Within DFT (r2SCAN), Fe_S in sulfur trioxide (SO₃) in No. 14 (1 in 8) (remark: doubtful: it includes the strain energy of another functional's geometry) is found to have a substitutional energy of 1.75 eV.
The (0001) surface of HfPd3 in R-3m (11.5 Å film) was studied in hybrid DFT (HSE06), where its computed band gap equals 0.00 eV.
Ge substituting for In in ScPtPdIn in F-43m (1 in 8) was studied in v2-sregTM, where its density of states within about 0.4 eV of the Fermi energy equals 0.484 states/eV per atom.
Neutral Mn_Ni (site 2 of 5) in manganese nickel arsenide MnNi₁₄As in No. 123 (32-atom cell) was studied in PBEsol+DMFT, where its long-time d-shell moment in the paramagnet (maximum over sites) equals 3.547 μB and its largest instantaneous d-shell moment m_inst equals 3.703 μB.
Within DFT (LDA), a (001)-oriented slab of Mg-Zr compound MgZr (about 10 Å thick ({100} on the underlying cubic axes), with Zn for the outermost Mg) is found to have a WF of 4.09 eV.
The (110) surface of half-Heusler VRuSb in F-43m (12.7 Å film) was studied in DFT (LDA), where its IP equals 4.58 eV.
Within HISS+SOC, the sodium strontium oxide Na₂SrO₂ in No. 164 is found to have a computed minimum direct band gap of 5.119 eV.
the Hf-Au-In compound HfAuIn in No. 139 was studied in hybrid DFT (HSE06), where its computed band gap equals 0.00 eV.
ordered Sn₀.₂₅Si₀.₇₅(100) surface in No. 59 (6.0 Å film, hydrogen-capped) was studied in hybrid DFT (HSE06), where its computed band gap equals 2.13 eV.
Within hybrid DFT (HSE06), a (110)-oriented surface of tantalum molybdenum oxide TaMoO₄ in No. 109 (4.9 Å film) (remark: doubtful: it includes the strain energy of another functional's geometry) is found to have a surface formation energy of 1.44 J/m^2.
La_Ba in BaZn₂GeSi in No. 107 (1 in 5) was studied in hybrid DFT (HSE06), where its substitutional energy equals -0.34 eV.
Within PET-OMat-S (machine-learned potential), L10 PdCd is found to have a formation energy of -0.41 eV/atom.